Computed values

We ran r2SCAN+rVV10 on rev-vdW-DF2 geometries on an ordered monolayer of the phosphonic acid C4H11O3P (R-PO(OH)2 → RPO3H* + ½ H2, R = butyl) on clean W(110) single-crystal surface (remark: this kind of calculation missed its lab check) and found that its optimal packing density among 3.54, 4.04 and 4.72 (lowest energy per molecule) is 4.72 molecules/nm². We ran HSE06 (partly with r2SCAN force constants) + T-matrix and Boltzmann transport on a Co-on-Ga substitution in gallium nitride (GaN) (charge state -1, 3 unpaired electrons, free-carrier scattering neglected, directionally averaged) (remark: the same calculation in r2SCAN missed its lab check on dopants that give free carriers; the defect's scattering is probably a little low; leaves out scattering by the defect's spin or reorientation) and found that its lattice heat conductivity for 1 × 10¹⁷ defects per cubic centimetre at room temperature is 239 W/m·K, its κph (T = 300 K, n_def = 1 × 10¹⁸ cm⁻³) is 238 W/m·K, its phonon thermal conductivity at room temperature and a defect density of 1 × 10¹⁹ cm⁻³ is 233 W/m·K, its phonon thermal conductivity at room temperature and a defect density of 1 × 10²⁰ cm⁻³ is 197 W/m·K and its 300 K lattice thermal conductivity at a defect density of 1E21 cm-3 is 105 W/m·K. We ran PBEsol (partly with r2SCAN force constants) + T-matrix and Boltzmann transport on a Ge-on-Sb substitution in aluminum antimonide (AlSb) (1×10²⁰ cm⁻³ of defects in the -1 charge state, neglecting phonon-carrier scattering) (remark: the same calculation in r2SCAN missed its lab check on dopants that give free carriers; the defect's scattering is probably a little low) and found that its lattice thermal conductivity at room temperature with defect scattering from force-constant changes only is 38.3 W/m·K. When gaseous ReMe4⁻ (singlet, anion of: tetramethylrhenium) is calculated with PBE0-D3(BJ)//ωB97X-D3(BJ), the Eel(S = 1) − Eel(S = 0) is 0.35 eV. We ran RPBE on rescaled rev-vdW-DF2 geometries on Mo(110) with one Mo atom 2.1 Å below the surface replaced by W (remark: the same calculation in rev-vdW-DF2 missed its lab check on pure metals) and found that its W_Mo defect formation energy with chemical potentials from solid W and solid Mo is 0.01 eV and its solute segregation energy (zero at the corresponding site 4.4 Å deep, negative where this site is more stable) is 0.01 eV. We ran HSE06 on r2SCAN+rVV10 geometries on wurtzite AlN with Sc on 16.7% of the cation sites ((0001) film at +3% biaxial strain, one quasi-random Al40Sc8N48 cell, uniform polarization reversal through the layered hexagonal structure) and found that its theoretical energy band gap (at the transition state) is 3.28 eV. When an O atom (bonded to 3 In and 1 Zn; 3.93 Å from the defect) at an O vacancy holding two H (charge 0; as two H on metals; the missing O was bonded to 2 In and 1 Zn; nearest metals In at 2.1 Å, In at 2.1 Å, Zn at 2.2 Å, In at 3.2 Å and Zn at 3.2 Å) in amorphous In-Ga-Zn oxide (In:Ga:Zn = 5:1:3) is calculated with LAK on r2SCAN geometries (remark: such values missed their lab check; a learned potential made the glass), the C_Q(¹⁷O) is 1.33 MHz. When the reaction Hf-O + CH3OH → Hf-OCH3 + H-O of one molecule with one Hf-O bond in amorphous HfO2 (at one 2.12 Å bond picked as typical, with the attacked Hf bonded to 6 O, and the leaving O to 4 Hf at angles of 89°, 102° and 137° to the bond) is calculated with PBE0-D3(BJ) on r2SCAN+rVV10 geometries (remark: a learned potential made the glass; the molecule falls apart with no barrier), the theoretical supercell band gap at Γ in the product state is 6.11 eV. We ran transition-state theory on HSE06-D3(BJ)//r2SCAN+rVV10 with a CCSD(T) cluster correction on the etch step (*O)3SiF + HF(g) → (*O)2SiF2 + *OH (HF breaking the Si-O back bond) on amorphous SiO2 with 1.4 free OH per nm² (at the Si that starts bonded to F at 1.58, O at 1.62, O at 1.64 and O at 1.66 Å, whose 1.66 Å bond breaks, 1.45 nm² cell) (remark: r2SCAN+rVV10 missed its lab check on barriers; one patch of a glass that a learned potential made; one site of one small amorphous model; the surface is metastable, as it has a lower form) and found that its base-10 logarithm of the reaction rate in s⁻¹ per unoccupied site, starting from the gaseous reactant at 1 Torr and 25 °C is -7.6, its base-10 logarithm of the reaction rate in s⁻¹ per unoccupied site, starting from the gaseous reactant at 1 Torr and 250 °C is -3.3, its base-10 logarithm of the reaction rate in s⁻¹ per unoccupied site, starting from the gaseous reactant at 1 Torr and 600 °C is -1.0, its log base 10 of the per-second reaction rate constant of the adsorbed species at 25 °C is -3.9, its log base 10 of the per-second reaction rate constant of the adsorbed species at 250 °C is 2.9 and its log base 10 of the per-second reaction rate constant of the adsorbed species at 600 °C is 6.5. When gaseous Ga(OAc)⁻ (doublet, anion of: (acetato)gallium) is calculated with ωB97X-D3(BJ) (remark: more diffuse functions might bind the anion more; the ion is at best metastable), the Hirshfeld atomic charge of Ga is -0.40 e, the Hirshfeld charge on the acetato ligand is -0.60 e, the Hirshfeld spin density on Ga is 0.91 and the Hirshfeld spin population on the acetato ligand is 0.09. We ran r2SCAN+rVV10 on Nd-substituted m-phase ZrO₂ (P21/c) with a Nd cation fraction of 6.25% and a compensating O-vacancy fraction of 1.56% (in-plane cell vectors of the polar phase's (001) plane scaled by +2% biaxial strain, own orientation of lowest energy, one special quasi-random Zr₃₀Nd₂O₆₃ cell) (remark: not checked against measurements) and found that its average clamped static dielectric constant is 20.2, its static permittivity normal to the film at fixed strain, with its long axis in the film's plane and its twofold axis in the film's plane is 22.9, its direction-averaged optical permittivity is 4.81, its minimum principal value of the static relative permittivity tensor at fixed strain is 17.1, its median principal value of the static relative permittivity tensor, constant strain is 20.5 and its highest principal component of the static clamped-strain permittivity is 22.9. We ran ωB97X-D3(BJ) on the gas-phase reaction Al(CH3)3 + SiH(OSiH3)3 → Al(Si(OSiH3)3)(CH3)2 + CH4 (second reactant: a molecular model of a hydride; surface modeled: silica) and found that its entropy of activation at 298 K and 1 bar (singlet pathway, from separated reactants) is -162.9 J/(mol K) and its change in zero-point energy on going from the free reactants to the singlet transition state is 0.2 kJ/mol. We ran rev-vdW-DF2 on the reaction Ru(tmm)(CO)3(g) + 3 H2(g) → Ru(s) + C2H4(g) + 3 CO(g) + 2 CH4(g) (tmm: trimethylenemethane) (remark: this method missed its lab check, putting depositions too far uphill) and found that its reaction energy without zero-point or thermal corrections is 0.34 eV, its ΔG_rxn (200 °C, each gas at 1 bar) is -1.10 eV, its ΔG_rxn (300 °C, each gas at 1 bar) is -1.45 eV and its ΔG_rxn (400 °C, each gas at 1 bar) is -1.79 eV. When gaseous Al(SiH3)3⁻ (doublet, anion of: tris(silyl)aluminium) is calculated with ωB97X-D3(BJ), the Hirshfeld atomic charge of Al is -0.05 e, the Hirshfeld charge on each silyl ligand is -0.32 e, the Hirshfeld spin density on Al is 0.66 and the Hirshfeld spin population on each silyl ligand is 0.11. When a Li-on-Ta substitution in tetragonal TiTaN₂ [No. 141] (alloy with an ordered atomic arrangement) is calculated with r²SCAN (remark: not checked against measurements), the Li impurity formation energy, referenced to bulk Li and bulk Ta is -1.66 eV. We ran r²SCAN on near-interfacial V_O in an amorphous ZrO₂/Al₂O₃ bilayer, both layers amorphous (site with 1 Al and 3 Zr neighbors in amorphous ZrO₂, 0.6 Å away from interface 2) (remark: one site in one model; a nearby site is lower; a lower state of another sort isn't counted; a lower structure may be missing; the same calculation in HSE06 missed its lab check) and found that its effective U for charge state +1 is 0.03 eV. We ran LAK on r2SCAN geometries on an In atom (neighbours O at 2.14, 2.19, 2.21, 2.25 and 2.34 Å; nearest metal Ga at 3.04 Å; 2.11 Å from the defect) at an O vacancy (charge +1; the missing O was bonded to 1 In and 2 Ga; nearest metals Ga at 1.7 Å, In at 2.1 Å, Ga at 2.4 Å, Ga at 2.7 Å and Ga at 3.5 Å) in a-InGaO (In:Ga = 3:1) (remark: not checked against measurements; a learned potential made the glass; the isotropic part lacks core polarization; this form is never the stable one in HSE06) and found that its Fermi contact term for ¹¹⁵In is 1133 MHz, its principal ¹¹⁵In hyperfine coupling constant of least magnitude is 1083 MHz, its ¹¹⁵In hyperfine interaction along the principal axis of second-strongest coupling is 1085 MHz and its ¹¹⁵In A-tensor principal value (largest by absolute value) is 1230 MHz. When the reaction AlH(CH3)2* → Al(CH3)2* + H* on Al-terminated θ-CuAl2(001) is calculated with r2SCAN+rVV10//rev-vdW-DF2 (remark: the same calculation in rev-vdW-DF2 missed its lab check), the forward barrier Ea,fwd, referenced to the adsorbed reactant is 0.61 eV and the ETS − E(gas-phase reactant) is -1.10 eV. When an O atom (bonded to 2 In and 1 Ga at 1.88 to 2.07 Å) in amorphous InGaZnO_x (In/Ga/Zn molar ratio 1/1/2) (undefected host, quenched structure no. 3) is calculated with LAK on r2SCAN geometries (remark: such values missed their lab check; a learned potential made the glass), the C_Q(¹⁷O) is 3.85 MHz. When zinc cluster (n = 5) on a bare TiN(111) substrate with an titanium-terminated surface (most stable configuration found, no reaction with the surface) is calculated with r2SCAN+rVV10 (remark: this method missed its lab check; a larger cell may hold a lower, longer shape; the slab's magnetism may be an artefact), the island binding energy per atom with respect to well-separated adatoms (> 0 if bound) is 0.23 eV, the reaction energy for cluster(N) → cluster(N−1) + isolated adatom, all adsorbed is 0.39 eV, the formation energy per atom relative to the bulk metal is -0.45 eV, the binding energy per atom relative to free atoms (positive = bound) is 2.14 eV and the energy required to break up into separate 3- and 2-atom clusters on the surface is 0.59 eV. When an Ag interstitial defect in 4H-silicon carbide (each chemical potential set to the energy per atom of the pure element) is calculated with rev-vdW-DF2 with HSE06 band edges (remark: a lower state may be missing; not checked against measurements), the defect formation energy with EF halfway between the VBM and CBM is 9.73 eV and the stable charge state q at midgap EF is 1 e. We ran CCSD(T)//ωB97X-D3(BJ) on gaseous ZrF (name: zirconium monofluoride) (remark: not checked against measurements) and found that its vertical detachment energy (VDE) of the anion is 0.88 eV. We ran DD-RSH-CAM on a Bi-on-Zn substitution in rhombohedral indium gallium zinc oxide (ZnInGaO₄) [No. 160] and found that its emission bandwidth at room temperature for hole capture by a center of charge +1 is 0.61 eV. We ran HSE06 on r2SCAN+rVV10 geometries on antipolar orthorhombic (Pbca) Hf0.5Zr0.5O2 with In on 12.5% of the cation sites and Nb on 12.5% of the cation sites (stress-free, one quasi-random Hf12Zr12In4Nb4O64 cell) (remark: not checked against measurements) and found that its theoretical energy band gap (counting any defect levels) is 4.54 eV. When an ordered monolayer of the thiol C12H23F3S (R-SH → RS* + ½ H2, R = 12,12,12-trifluorododecyl) on clean Cu(100) single-crystal surface (4.51 × 10¹⁴ molecules/cm², 2 per cell) is calculated with rev-vdW-DF2 (remark: without the metal adatoms that real thiolates bind), the number of gauche defects in the tails is 0 per cell, the avg. no. of bonds to substrate is 3 per molecule and the average S–Cu bond length (molecule–surface) is 2.31 angstrom. When gaseous PI⁻ (anion of: phosphorus monoiodide) is calculated with ωB97M-V//ωB97X-D3(BJ), the lowest-energy spin multiplicity is 2. We ran r2SCAN + T-matrix and Boltzmann transport on an O-on-P substitution in zinc-blende aluminum phosphide (defect charge +1, O in a relaxed off-site position, scattering by free carriers excluded, 1e20 defects per cm³) (remark: this method missed its lab check on dopants that give free carriers; the defect's scattering is probably a little low) and found that its mean defect scattering rate of 1 THz phonons is 0.16 ns⁻¹, its mean defect scattering rate of 1.5 THz phonons is 1.0 ns⁻¹, its mean defect scattering rate of 2 THz phonons is 4.3 ns⁻¹, its mean defect scattering rate of 3 THz phonons is 51 ns⁻¹, its mean defect scattering rate of 4 THz phonons is 86 ns⁻¹ and its mean defect scattering rate of 6 THz phonons is 110 ns⁻¹. We ran r²SCAN on Cu_Ir at the (111) intrinsic stacking fault in cubic iridium (Ir) [No. 225] and found that its QTAIM charge of Cu in the site adjacent to the fault plane is 0.39 e, its distance between copper and its closest atom, for Cu on the site nearest the fault plane is 2.706 angstrom, its Q_Bader(Cu), far from the fault is 0.40 e, its nearest-neighbor distance of Cu far from the fault is 2.711 angstrom and its relaxation volume at a bulk-like site far from the fault plane is -1.9 Å³. We ran r²SCAN on vacancy-mediated migration of Ru in cubic scandium trialuminide (Al₃Sc) [No. 221] (on the Al sublattice, in a pair with one Al vacancy) and found that its Bader charge of Ru in the lowest-energy configuration is -2.50 e, its μ(Ru) in the lowest-energy state is 0.0 Bohr magnetons, its relaxation volume Ω_rel of the lowest-energy state is -4.0 Å³, its shortest Ru-Al distance in the lowest-energy state is 2.73 angstrom and its shortest Ru-Sc distance in the lowest-energy state is 2.86 angstrom. When a B-on-Ga substitution in gallium arsenide (GaAs) (neutral charge state, defect density 1×10²⁰ cm⁻³) is calculated with r2SCAN + T-matrix and Boltzmann transport (remark: this method missed its lab check), the lattice contribution to the thermal conductivity at 200 K is 44.8 W/m·K, the lattice contribution to the thermal conductivity at 400 K is 23.6 W/m·K and the lattice contribution to the thermal conductivity at 600 K is 15.8 W/m·K. We ran rev-vdW-DF2 on an Pt(110) substrate with a pseudomorphic Os coating (remark: the same calculation in r2SCAN+rVV10 missed its lab check on wetting) and found that its ΔEf (ML 1) per atom vs. unstrained bulk metal, negative for wetting is 1.19 eV, its formation energy per atom of monolayer 2 relative to the unstrained bulk metal is 0.10 eV, its formation energy per atom of monolayer 3 relative to the unstrained bulk metal is 0.22 eV, its change in surface energy on adding the first monolayer, relative to the bulk metal is 1.72 J/m^2, its −E_ads per atom for the first monolayer, relative to free atoms (positive = bound) is 7.52 eV and its energy change per atom on swapping the first monolayer with the substrate's outermost layer is -0.66 eV. We ran CCSD(T)//ωB97X-D3(BJ) on the reaction TiF₂Cl₂(g) → TiF₂Cl(g) + Cl(g) (remark: not checked against measurements; some of this molecule's thresholds have a large triples correction) and found that its BDE at 0 K is 3.99 eV.